First-principles data

Hf3SiC [Cmcm, No. 63] by r²SCAN -> surface energy of the lowest termination of the easiest face 1.93 J/m², work function of the lowest termination of the easiest face 4.07 eV
ZrFe2Si2 [Pbcm, No. 57] by r²SCAN -> surface energy of the lowest termination of the easiest face 1.81 J/m²
MgCoNi [Amm2, No. 38] by r²SCAN -> surface energy of the lowest termination of the easiest face 1.18 J/m², work function of the lowest termination of the easiest face 3.98 eV
In4SbTe3 [I4/mmm, No. 139] by r2SCAN+rVV10 -> surface energy of the lowest termination of the easiest face 0.40 J/m², work function of the lowest termination of the easiest face 4.45 eV